* Ir$_{3}$Si, thin film exposing the (101) face, thickness ≈ 11 Å: DFT-HSE06 mean density of states in a window of roughly ±0.2 eV centred on E$_{F}$ 0.432 states/eV per atom